{"compound": "BaAu", "space_group": "Pnma", "system": "(100) surface, ending in Au over Ba", "method": "DFT (r2SCAN)", "azimuthally averaged tensile surface stress [N/m]": -0.1}